DFT results

CsMg3CdP3 [Pmm2], on the lattice of CsMg3CdAs3; MACE-MPA-0 (machine-learned potential); polycrystalline shear modulus in the Voigt-Reuss-Hill approximation: 14.46 GPa; E_VRH: 36.40 GPa; Poisson's ratio from the Hill-averaged bulk and shear moduli: 0.259; aggregate compressional wave velocity V_P: 3.808 km/s; transverse acoustic velocity v_T in polycrystalline form: 2.173 km/s; θ_D^el: 237.2 K
CaFeOTe [Cmcm]; MACE-MPA-0 (machine-learned potential); polycrystalline shear modulus in the Voigt-Reuss-Hill approximation: 24.87 GPa; E_VRH: 64.91 GPa; highest phonon frequency at q = 0 for the cell used in the calculation: 421.0 cm⁻¹; Poisson's ratio from the Hill-averaged bulk and shear moduli: 0.305; aggregate compressional wave velocity V_P: 4.330 km/s; transverse acoustic velocity v_T in polycrystalline form: 2.293 km/s